DFT results

Formula & Case & Method & Remark & Stable charge across the gap of amorphous InGaZn4O7 [e] \\
\hline
substitutional Hf on an Zn site near the amorphous HfO$_{2}$/amorphous InGaZn$_{4}$O$_{7}$ interface & 1.5 Å into the amorphous InGaZn4O7 from interface 1, at a site bonded to 4 O & HISS & one site in one model; shallow levels aren't counted; includes a wider rearrangement of the stack & 2 \\
regular Zn atom (as a self-trapping site) near the interface of amorphous Al2O3 on amorphous InGaZn4O7 & 0.4 Å into the amorphous InGaZn4O7 from interface 2, at a site bonded to 4 O & DFT-r2SCAN & one site in one model; shallow levels aren't counted & 0.00 \\